First-principles data

DFT-PBE gives Ca2LaBiO6 (space group Pc) a formation enthalpy of -2.40 eV/atom.